DFT results

[r²SCAN] ordered Si₁.₅Sn₀.₂₅Ge₀.₂₅C (P1), +1% equibiaxial strain in (001) (remark: doubtful): strain energy = 2.202 meV atom⁻¹